DFT results

Crystal; Functional; Minimum Si(ads)-Si(surf) bond distance [angstrom]; Shortest adsorbate-to-substrate I–Ni bond distance [angstrom]; Si–H bond length in the adsorbate [angstrom]; Si–I bond length in the adsorbate [angstrom]
SiHI on the Ni/Si-terminated NiSi(010) surface (b < a < c setting); rev-vdW-DF2; 2.34; 2.69; 1.50; 2.57